Computed values

## RhYZn, (10-10) surface slab, about 12 Å thick (on the ordered crystal's own axes), with Ir for the outermost Rh
DFT-HSE06 results
electronic density of states near the Fermi level (within about 0.2 eV): 0.280 states/eV per atom